Calculated properties

## AgCo$_{3}$ (space group #44), shear strain of +1.5% between the [001] and [010] directions
PBEsol results
mean distance to the nearest neighbour: 2.425 Å
shortest distance from Ag to its first shell of neighbours: 2.566 Å
longest distance from Ag to its first shell of neighbours: 2.760 Å

## MgEu (space group Pm-3m), -3% uniaxial strain along [001], other dimensions held
PBE results
mean distance to the nearest neighbour: 3.430 Å
shortest distance from Mg to its first shell of neighbours: 3.430 Å
longest distance from Mg to its first shell of neighbours: 3.430 Å

## AlP$_{3}$Sb$_{2}$ (space group #187), lattice parameters set to Sb$_{2}$GaP$_{3}$ values
PBEsol results
mean distance to the nearest neighbour: 2.567 Å
mean distance from the Al site to its 5 nearest neighbours: 2.573 Å

## CuO$_{4}$SnZn$_{2}$ (space group #12), under biaxial strain of +1.5% in the (001) plane, other dimensions fixed
PBE results
mean distance to the nearest neighbour: 1.963 Å
shortest distance from Sn to its first shell of neighbours: 2.142 Å
longest distance from Sn to its first shell of neighbours: 2.151 Å

## BiSe (space group #194), lattice parameters set to InSe values
PBEsol results
mean distance to the nearest neighbour: 2.912 Å
mean distance from the Bi site to its 6 nearest neighbours: 2.912 Å

## ordered HgS$_{0.8}$Te$_{0.2}$ (space group #119), under biaxial strain of +3% in the (100) plane, other dimensions fixed
r2SCAN results
mean distance to the nearest neighbour: 2.656 Å
shortest distance from S to its first shell of neighbours: 2.624 Å
longest distance from S to its first shell of neighbours: 2.654 Å

## ordered Ta$_{0.5}$Nb$_{0.5}$SSe, freestanding sheet, under an in-plane biaxial strain of +1.6%
LDA results
mean distance to the nearest neighbour: 2.495 Å
height between the outermost atoms: 3.354 Å
shortest distance from Se to its first shell of neighbours: 2.579 Å
longest distance from Se to its first shell of neighbours: 2.586 Å

## Ge5Si2C3 (space group R3m), +3.6% shear strain between [0001] and [11-20]
PBE results
mean distance to the nearest neighbour: 2.064 Å
shortest distance from Si to its first shell of neighbours: 1.889 Å
longest distance from Si to its first shell of neighbours: 2.079 Å

## ordered Ga$_{0.5}$Al$_{0.5}$N (space group #160), lattice parameters set to InAlN$_{2}$ values
LDA results
mean distance to the nearest neighbour: 2.004 Å
mean distance from the Ga site to its 4 nearest neighbours: 2.036 Å

## N$_{3}$TaW$_{2}$ (space group #155), lattice parameters set to TaNb$_{2}$N$_{3}$ values
r2SCAN results
mean distance to the nearest neighbour: 2.227 Å
mean distance from the W site to its 6 nearest neighbours: 2.231 Å

## BiCl$_{4}$Li, freestanding sheet, under an in-plane biaxial strain of +1.5%
PBE results
mean distance to the nearest neighbour: 2.705 Å
height between the outermost atoms: 3.093 Å
shortest distance from Cl to its first shell of neighbours: 2.655 Å

## Bi$_{2}$IO$_{4}$Pr (space group #123), +1% uniaxial deformation along [100], cell otherwise fixed
PBEsol results
mean distance to the nearest neighbour: 2.449 Å
shortest distance from Bi to its first shell of neighbours: 2.257 Å
longest distance from Bi to its first shell of neighbours: 2.268 Å

## double perovskite MgO$_{6}$Sr$_{2}$W (space group #87), under biaxial strain of -3% in the (001) plane, other dimensions fixed
PBE results
mean distance to the nearest neighbour: 2.059 Å
shortest distance from O to its first shell of neighbours: 1.914 Å
longest distance from O to its first shell of neighbours: 2.084 Å

## LaYO3 (space group P3m1), -3.6% biaxial strain in the (0001) plane, other dimensions held
PBEsol results
mean distance to the nearest neighbour: 2.264 Å

## N$_{4}$TaTi$_{2}$W (space group #156), +2.4% uniaxial deformation along [0001], cell otherwise fixed
PBEsol results
mean distance to the nearest neighbour: 2.174 Å
shortest distance from Ta to its first shell of neighbours: 2.213 Å
longest distance from Ta to its first shell of neighbours: 2.243 Å

## AlGaN$_{6}$Sc$_{4}$ (space group #12), lattice parameters set to Sc$_{4}$AlInN$_{6}$ values
PBE results
mean distance to the nearest neighbour: 2.213 Å
mean distance from the Ga site to its 6 nearest neighbours: 2.215 Å

## SrTiO3 (space group R3m), on the lattice of BaTiO3
PBEsol results
mean distance to the nearest neighbour: 2.040 Å
mean distance from the Sr site to its 12 nearest neighbours: 2.833 Å

## BiSbTe3, sheet, +1.5% biaxial strain in its plane
PBEsol results
mean distance to the nearest neighbour: 3.035 Å
height between the outermost atoms: 7.346 Å
shortest distance from Sb to its first shell of neighbours: 2.971 Å
longest distance from Sb to its first shell of neighbours: 3.189 Å

## ordered AlP$_{0.25}$As$_{0.75}$ (space group #25), under biaxial strain of +2.25% in the (001) plane, other dimensions fixed
r2SCAN results
mean distance to the nearest neighbour: 2.452 Å
shortest distance from Al to its first shell of neighbours: 2.415 Å
longest distance from Al to its first shell of neighbours: 2.502 Å

## NbOS, freestanding sheet, under an in-plane biaxial strain of +2.4%
PBEsol results
mean distance to the nearest neighbour: 2.227 Å
height between the outermost atoms: 2.660 Å
shortest distance from Nb to its first shell of neighbours: 2.104 Å
longest distance from Nb to its first shell of neighbours: 2.104 Å

## ordered YSc$_{0.5}$In$_{0.5}$N$_{2}$ (space group #160), shear strain of +2.25% between the [1-100] and [0001] directions
PBEsol results
mean distance to the nearest neighbour: 2.323 Å
shortest distance from Sc to its first shell of neighbours: 2.257 Å
longest distance from Sc to its first shell of neighbours: 2.356 Å

## Ag$_{3}$Cu$_{3}$Sn$_{2}$ (space group #160), lattice parameters set to Ni$_{3}$Cu$_{3}$Sn$_{2}$ values
PBE results
mean distance to the nearest neighbour: 2.528 Å
mean distance from the Ag site to its first shell of neighbours: 2.768 Å

## Cl$_{3}$In, freestanding sheet, lattice parameters set to InBr$_{3}$ values
r2SCAN results
mean distance to the nearest neighbour: 2.571 Å
height between the outermost atoms: 2.841 Å
mean distance from the Cl site to its 2 nearest neighbours: 2.571 Å

## Pd2CuAg (space group C2/m), on the lattice of Pd2AuAg
PBE results
mean distance to the nearest neighbour: 2.804 Å
mean distance from the Cu site to its 12 nearest neighbours: 2.842 Å